According to PBEsol, Si: the Si(001) surface with 1 Cl and 2 Ge added, structure a90a2f has an E − E_initial of -1.09 eV.